- titanium niobium aluminum carbide (TiNbAlC) (P-6m2, hexagonal), P-6m2-ordered, unlike-pair fraction 33%: PET-MAD-S 1.6 (machine-learned potential) energy relative to the P-3m1 order -28.28 meV/atom